First-principles data

1. amorphous InGaZnO4 generated with a cooling rate of 3 K/ps, Ga atom (bonded to 5 O; 3.82 Å from the defect) at interstitial H (charge +1; as a hydroxyl; nearest metals Zn at 2.3 Å, In at 2.7 Å, In at 2.7 Å, In at 2.8 Å and Zn at 3.0 Å): r²SCAN (remark: such values missed their lab check; a learned potential made the glass) nuclear quadrupole coupling constant C_Q of ⁷¹Ga -15.4 MHz, electric field gradient asymmetry parameter 0.30